Q: What does LDA give for a sheet of MnBiSbTe4 (space group R3m) (2 layers) (remark: doubtful)?
A: The conduction band minimum below the vacuum level is 4.2 eV.

Task: estimate the HSE06@PBE result for an atomically thin sheet of 3R-MoS₂ (space group R3m) (3 layers) (remark: doubtful).
Answer: conduction band minimum below the vacuum level 3.8 eV
Experimentally, MoS2 (P63/mmc) has an electron affinity of 4 eV.

Task: estimate the PBE result for a film, in (112̄0) orientation, of NaBiS₂ (about 8 Å thick ({110} on the underlying cubic axes), with Y for the outermost Bi).
Answer: conduction band minimum below the vacuum level 2.3 eV

Q: What does rev-vdW-DF2 give for a (100)-oriented tetragonal HfO₂ surface (space group P4₂/nmc) (21.6 Å film)?
A: The conduction band minimum below the vacuum level is 2.3 eV.
Measurements on HfO2 (phase not stated) find an electron affinity of 2.7 eV.

Task: estimate the PBE result for a (111)-oriented cubic K₂PdCl₆ surface (space group Fm3̄m) (23.0 Å film).
Answer: conduction band minimum below the vacuum level 5.6 eV

Task: estimate the PBE result for a (010)-oriented monoclinic In₂SnSiO₇ surface (space group Cm) (13.3 Å film).
Answer: conduction band minimum below the vacuum level 4.8 eV

Q: What does HSE06 give for a (110)-oriented orthorhombic HfSiTe₄ surface (space group Cmc2₁) (7.6 Å film)?
A: The conduction band minimum below the vacuum level is 4.2 eV.

Task: estimate the HSE06@PBE result for a (001)-oriented tetragonal AgReO₄ surface (space group I4₁/a) (8.5 Å film).
Answer: conduction band minimum below the vacuum level 4.8 eV

Task: estimate the HSE06@PBE result for a (010)-oriented orthorhombic InGaAlP₃ surface (space group Imm2) (5.9 Å film).
Answer: conduction band minimum below the vacuum level 4.7 eV

Q: What does PBE give for a (111)-oriented cubic PbF₂ surface (10.4 Å film)?
A: The conduction band minimum below the vacuum level is 2.5 eV.

Q: What does r2SCAN+D4 give for an atomically thin sheet of trigonal ordered In₀.₅Ga₀.₅S (space group P3̄m1) (1 layer) (remark: doubtful)?
A: The conduction band minimum below the vacuum level is 4.4 eV.

Task: estimate the PBE+D3(BJ) result for a sheet of BiAsSe2Te (space group R3m) (2 layers) (remark: doubtful).
Answer: conduction band minimum below the vacuum level 4.9 eV